Computed values

With DFT (PBE), we obtain for the (001) face of orthorhombic sodium tantalate (Pnma, No. 62) (5.5 Å thick) an electron affinity of 2.56 eV.
Calculations on a 2D form of SnGeBi$_{4}$Te$_{8}$ (C2/m, No. 12) (1L) with PBE0@PBE yield an electron affinity of 3.84 eV.
Calculations on the (110) face of B2 VMn (15.9 Å thick) with DFT (PBE) (remark: doubtful) yield a calculated band gap of 0.00 eV.
With PBE+D3(BJ), we obtain for Hf$_{4}$PtS$_{8}$Se$_{2}$ (Cm, No. 8) a calculated smallest direct gap of 0.791 eV.
With r2SCAN meta-GGA, we obtain for the (111) face of bcc niobium (6.6 Å thick) a density of states within about 0.2 eV of the Fermi level of 0.933 states/eV per atom.
Calculations on the (001) face of RuIr (Pmmn, No. 59) (19.0 Å thick) with DFT (PBE) yield a mean distance to the nearest neighbour of 2.659 Å, a distance between the film's outermost nuclei of 17.93 Å and a shortest distance between two atoms of 2.617 Å.
With vdW-DF-cx, we obtain for the (100) face of MoRuAl$_{4}$ (Cmmm, No. 65) (9.1 Å thick) (remark: doubtful: it includes the strain energy of another functional's geometry) a surface energy of 1.99 J/m2.
With r2SCAN meta-GGA, we obtain for ordered InP$_{0.75}$Sb$_{0.25}$ (P-43m, No. 215) a lattice constant a of 6.067 Å.
With DFT (PBE), we obtain for a cobalt-for-copper substitution (next to 4 Al and 4 Cu) in β1-Cu$_{3}$Al (on 1 of 24 sublattice sites) (remark: doubtful: it includes the strain energy of another functional's geometry) a substitution energy of -0.07 eV.
With HSE06@PBE, we obtain for the (001) face of SrCaGe (Pnma, No. 62) (9.2 Å thick) a calculated band gap of 0.43 eV.
Calculations on the (11-20) face of Hg$_{2}$Zn$_{2}$S$_{3}$Se (P3m1, No. 156) (6.1 Å thick) with DFT (PBE) yield an ionization energy of 5.93 eV.
With DFT (PBE), we obtain for a neutral vacant oxygen site (site 1 of 4) in MgZn$_{2}$O$_{3}$ (R3, No. 146) (relative to the pure elements, supercell of 24 atoms) (remark: doubtful: it includes the strain energy of another functional's geometry) a defect formation energy of 4.03 eV.